Crystal & Symmetry & System & Theory & Remark & Result \\
\hline
clean (0001) surface of ruthenium & - & reaction SiMe2Cl2 → SiC2H6* + Cl* + Cl* (in which further bonds part too; SiMe2Cl2 = dichlorodimethylsilane), 1.01 nm² cell, gas at 10 Pa & transition-state theory on rev-vdW-DF2//r²SCAN+rVV10 & this method missed its lab check on sticking probabilities; other bonds change too; with estimated vibrations & log10 of the net rate per site in s⁻¹, ignoring competing reactions (150 °C) 1.7; log10 of the net rate per site in s⁻¹, ignoring competing reactions (250 °C) 1.4; log10 of the net rate per site in s⁻¹, ignoring competing reactions (350 °C) 1.2; log10 of the net rate per site in s⁻¹, ignoring competing reactions (450 °C) 1.1 \\
Mn segregant at the coincidence interface between Cu(111) and β-Si₃N₄(0001) & - & one solute atom per 0.50 nm², matched at 9:1 surface cells, rotated by 0°, Si3N4 strained by -0.3% and -0.3% & PBEsol & the same calculation in r2SCAN missed its lab check; an idealized interface, with no sites tried inside the Si3N4; the conductor would break within itself first; the fracture surfaces are metastable; includes a transfer of charge that parted faces wouldn't have & Rice-Wang change in the work of separation per solute atom (negative if embrittling) (solute on the Si3N4 fracture surface) -0.40 eV \\
an extra K atom in amorphous Na2Si2O5 & - & charge +1, Fermi level at mid-gap, mean over cells' lowest sites & DD-PBE0 on r²SCAN geometries & not checked against measurements; a learned potential made the glass & solution energy (against a free K atom) -2.99 eV \\
surface reaction CCNH₂_ads → CNH₂_ads + C_ads over Co(0001) & - & - & rev-vdW-DF2 & this method missed its lab check & activation barrier from the adsorbed reactant 0.93 eV \\
ZnInGaO4 & R3m & Li on In's site, with the pure elements as reservoirs & r²SCAN with HSE06 band edges & not checked against measurements & formation energy with Fermi level in mid gap 3.45 eV; most stable charge with Fermi level in mid gap -2 e \\
amorphous HfO2 with 6.7 OH per nm² & - & reaction O-H* + HfCp2Cl2 → O-Hf(C5H5)Cl2* + CpH (HfCp2Cl2 = dichlorobis(cyclopentadienyl)hafnium) at a full inhibitor layer of acetylacetone (enol) (bound by Hacac + OH* → C5H7O2* + H2O; 3.3 per nm²), less one molecule per cell,, 1.19 nm² cell & optB88-vdW//r²SCAN+rVV10 & not checked against measurements; from a constrained structure, not a true saddle; one patch of a glass that a learned potential made & transition-state energy (relative to the separated reactants) 1.62 eV; activation barrier (from the adsorbed state) 2.47 eV; shift of the transition-state energy by the inhibitor (inhibited less uninhibited surface, each at its best site) 2.36 eV \\
wurtzite GaN doped with 33.3% Sc on the cation sites & - & stress-free, one quasi-random Ga32Sc16N48 cell, single domain & LDA & not checked against measurements & piezoelectric constant e33 1.82 C/m²; piezoelectric constant e31 -0.58 C/m²; piezoelectric constant e15 -0.28 C/m²; piezoelectric constant e31,f of a clamped film -1.61 C/m² \\
gas-phase reaction In(NMe2)2(OiPr) → In(NMe2)(OiPr) + NMe2 & - & - & PBE0-D3(BJ) & - & In-N distance to the leaving ligand in the reactant 2.014 Å; total Wiberg-Mayer bond order to the leaving ligand 0.87; relaxed force constant of the bond that breaks 242 N/m; Bader charge on the leaving ligand in the reactant -0.51 e; electronic dissociation energy to unrelaxed fragments 224 kJ/mol \\
amorphous In-Zn oxide (In:Zn = 5:1) & - & metal with a share of the trapped electrons at an O vacancy (charge 0) & r2SCAN & such values missed their lab check, which had only other elements; a learned potential made the glass; most sites may ionize in a larger cell; some sites aren't minima in HSE06; some sites include a lasting rearrangement of the glass & size of the quadrupole coupling C_Q of ¹¹⁵In (mean over 10 sites where that is In) 234 MHz; size of the quadrupole coupling C_Q of ¹¹⁵In (lowest of 10 sites where that is In) 144 MHz; size of the quadrupole coupling C_Q of ¹¹⁵In (highest of 10 sites where that is In) 342 MHz; scatter (1σ) of the size of the quadrupole coupling C_Q of ¹¹⁵In (over 10 sites where that is In) 70 MHz; size of the quadrupole coupling C_Q of ¹¹⁵In (mean over the 3 sites where it's bonded to 3 O) 241 MHz; size of the quadrupole coupling C_Q of ¹¹⁵In (mean over the 3 sites where it's bonded to 4 O) 226 MHz \\
α-cristobalite SiO₂(101) slab with single (Q3) silanols at a coverage of 4.9 nm⁻² & - & Cl atom (in Cl3HMo; bonded to Mo; accepting 2 H bonds from O; one of 3 alike) of the adsorbed product of the step O-MoCl4* + AlHMe2 → O-MoHCl3* + AlMe2Cl (earlier: MoCl5 binds at O-H and loses Cl as HCl), coverage 0.61 per nm² & r²SCAN ΔSCF on r²SCAN+rVV10 geometries & not checked against measurements; the product may have lower forms & core-level Cl 2p3/2 binding-energy shift (relative to Cl bonded to H in gaseous HCl) -2.22 eV; initial-state part of the Cl 2p3/2 shift (relative to Cl bonded to H in gaseous HCl) 0.25 eV; final-state (screening) part of the Cl 2p3/2 shift (relative to Cl bonded to H in gaseous HCl) -2.47 eV \\
a-InGaO (In:Ga = 2:1) & - & O atom (bonded to 2 In and 1 Ga; 2.92 Å from the defect) at an O vacancy holding one H (charge -1; as H on metal; the missing O was bonded to 3 In and 1 Ga; nearest metals In at 1.7 Å, Ga at 2.2 Å, In at 2.2 Å, Ga at 2.5 Å and Ga at 3.5 Å) & r2SCAN & not checked against measurements; a learned potential made the glass; metals trap two of the electrons, and in HSE06 such forms are almost never as stable as charge +1; without the cell's charged background, about 0.2 eV higher per unit of positive charge; with the core hole its sign may differ & initial-state O 1s binding-energy shift (relative to its element's mean in the defect-free film) 0.19 eV; initial-state O 1s binding-energy shift (relative to the same atom without the defect) 0.44 eV \\
Al2O3 on cation-terminated In0.5Ga0.5As(001) & - & model's 8 O atoms bonded to one Al, one Ga and one In in the amorphous Al2O3 in a stack & PBEsol on HSE06 geometries & atoms' shifts narrowly missed their lab check; one small model of the interface; the alloy is an ordered stand-in & mean initial-state O 1s binding-energy shift (relative to the mean line inside the amorphous Al2O3) 0.49 eV; lowest initial-state O 1s binding-energy shift (relative to the mean line inside the amorphous Al2O3) 0.02 eV; highest initial-state O 1s binding-energy shift (relative to the mean line inside the amorphous Al2O3) 1.00 eV \\
zinc blende aluminum phosphide & - & Mo replacing Al, charge +1, 2 unpaired electrons, no free-carrier scattering, 1e20 defects/cm³ & PBEsol (partly with r²SCAN force constants) + T-matrix and Boltzmann transport & the same calculation in r2SCAN missed its lab check on dopants that give free carriers; leaves out scattering by the defect's spin or reorientation & lattice thermal conductivity at 300 K (with only the defect's mass change) 43.9 W/(m K) \\
Si(110) covered with hydrogen except at the reacting site & - & band of the Si-H stretch of SiH bonded to Ge and two Si (one mode per cell) at the reacting site after the step SiH2Cl2(g) → SiHCl2* + H* (at two bonded surface atoms (bare Ge and bare Ge)), 1.3 nm² cell & r²SCAN+rVV10 & not checked against measurements; this method's intensities are noisy on Si and Ge, and weak ones by twofold or more; the product may have lower forms & infrared intensity (per cell, field normal to the surface) 3.8 km/mol \\
amorphous In-Ga-Zn oxide (In:Ga:Zn = 2:2:1) & - & O atom (neighbours Ga at 1.81 Å (which has 4 O), Zn at 1.91 Å (4 O), In at 2.11 Å (6 O)), defect-free, quenched sample 3 & HSE06 ΔSCF on r²SCAN geometries & not checked against measurements; a learned potential made the glass & core-level O 1s binding-energy shift (relative to its element's mean in the defect-free film) -0.12 eV \\
an O vacancy near the interface of monoclinic ZrO2(001) on amorphous SiO2 & - & 0.7 Å into the monoclinic ZrO2 from interface 1, total charge +1, reaction: H in the O vacancy → the vacancy + H on a nearby anion & HISS & one path at one site in one model; not checked against measurements & forward barrier 2.87 eV; reverse barrier 0.09 eV; reaction energy (final less initial state) 2.77 eV \\
ε1-copper germanide & - & r2SCAN structure, axes a < c < b & r2SCAN & - & product ρλ of resistivity and mean free path (constant mean free path, along a) 8.60 ×10⁻¹⁶ Ω m²; product ρλ of resistivity and mean free path (constant mean free path, along b) 9.20 ×10⁻¹⁶ Ω m²; product ρλ of resistivity and mean free path (constant mean free path, along c) 11.1 ×10⁻¹⁶ Ω m²; product ρλ of resistivity and mean free path (constant mean free path, from the conductivity's mean over directions) 9.52 ×10⁻¹⁶ Ω m² \\
Ce in place of Hf at the 180° domain wall on (100) in polar orthorhombic (Pca21) HfO2 & - & with the tetragonal pattern kept and the polar layers in register, charge 0, defect at (0, 0, 0) of the non-polar parent's cell, one defect per 51 Å² of wall & HSE06 on r²SCAN+rVV10 geometries & not checked against measurements & size of its energy difference between the two domains 0.004 eV \\
gaseous BCl2(dmp) & - & dmp: 3-dimethylaminopropyl & PBE0-D3(BJ) & - & shortest B-Cl distance (centre to ligand) 1.839 Å; longest B-Cl distance (centre to ligand) 1.861 Å; B-C distance (centre to ligand) 1.603 Å; B-N distance (centre to ligand) 1.652 Å; intrinsic atomic orbital charge on the central B 0.15 e; Bader charge on the central B 1.99 e \\
gaseous Ru(CO)3(NMe3) & - & name: tricarbonyl(trimethylamine)ruthenium & binary-encounter-Bethe (BEB) theory on Hartree-Fock orbitals with an ωB97M-V threshold & not checked against measurements; Hartree-Fock's electronic state may differ from DFT's & electron-impact ionization rate coefficient (Maxwellian electrons, kT = 2 eV) 9.3e-16 m³/s; electron-impact ionization rate coefficient (Maxwellian electrons, kT = 3 eV) 5.4e-15 m³/s; electron-impact ionization rate coefficient (Maxwellian electrons, kT = 5 eV) 3e-14 m³/s; electron-impact ionization rate coefficient (Maxwellian electrons, kT = 10 eV) 1.5e-13 m³/s \\
4H-silicon carbide & - & N interstitial adjacent to an O interstitial, 4H polytype, charge 0, spin 1/2, about Cs symmetry, nucleus: C with 4 Si at 1.84 to 1.91 Å, 2.67 Å from the atom with the most spin, mean of 2 alike & r²SCAN on HSE06 geometries & this charge is never the stable one & net spin on the atom (in its Voronoi cell) 0.020 electrons \\
the gas-phase dissociation IrO2Br⁻ → IrO2⁻ + Br & - & - & ωB97M-V//ωB97X-D3(BJ) & not checked against measurements & dissociation energy at 0 K 2.03 eV \\
Cl-terminated Si₀.₇₅Ge₀.₂₅(001)-(2×1), pseudomorphically strained to Si (−1.0%) & - & reaction H(g) + Cl* → HCl(g) (abstraction by a radical) at a surface Si atom, 2.36 nm² cell & transition-state theory on HSE06-D3(BJ)//r²SCAN+rVV10 & r2SCAN+rVV10 missed its lab check on barriers; one random arrangement of the alloy & log10 of the rate of crossing the barrier in s⁻¹ (from the gas at 1 Torr, per free site, 400 °C) 3.4; log10 of the rate of crossing the barrier in s⁻¹ (from the gas at 1 Torr, per free site, 600 °C) 4.0; log10 of the rate of crossing the barrier in s⁻¹ (from the gas at 1 Torr, per free site, 800 °C) 4.4; log10 of the rate of crossing the barrier in s⁻¹ (from the gas at 1 Torr, per free site, 1000 °C) 4.7 \\
hydrogenated amorphous silicon carbide (SiC:H) with 42% H (modelled as Si40C44H60) & - & one H2O molecule, at one cell's lowest site, centred 2.37 Å from the nearest atom of the undisturbed glass, closest contact H to H 1.56 Å & rev-vdW-DF2 on r²SCAN+rVV10 geometries & not checked against measurements; the glass is a bond-switching model & solution energy (from the free gas, negative if bound) -0.43 eV \\